First-principles data

Crystal & Symmetry & Functional & Hole mass (harmonic mean over directions) [m_e] \\
\hline
Pb3SnSe3Te & #6 & GLLB-SC & 0.153 \\